First-principles data

Within r2SCAN+rVV10, Tl2O [P-3m1, #164] is found to have an interlayer sliding barrier of 2.05 meV/Å² and a sliding energy barrier (higher value if there are two interlayer gaps) of 2.05 meV/Å².
Within r2SCAN+D4, Pt2TeSeS2 [Pmc21, #26] is found to have an interlayer sliding barrier of 2.96 meV/Å².
YCBr [C2/m, #12] was studied in r2SCAN+rVV10, where its interlayer sliding barrier equals 0.96 meV/Å² and its sliding energy barrier (higher value if there are two interlayer gaps) equals 0.96 meV/Å².
TiCl [R-3m, #166] was studied in r2SCAN+rVV10, where its interlayer sliding barrier equals 0.97 meV/Å².
CdI2-type HfS2 was studied in r2SCAN+D4, where its interlayer sliding barrier equals 1.65 meV/Å² and its sliding energy barrier (higher value if there are two interlayer gaps) equals 1.65 meV/Å².
AsTeI [P63mc] was studied in vdW-DF3-opt2, where its interlayer sliding barrier equals 2.03 meV/Å² and its sliding energy barrier (higher value if there are two interlayer gaps) equals 2.03 meV/Å².
LuCBr [C2/m] was studied in r2SCAN+rVV10, where its interlayer sliding barrier equals 0.89 meV/Å² and its sliding energy barrier (higher value if there are two interlayer gaps) equals 0.89 meV/Å².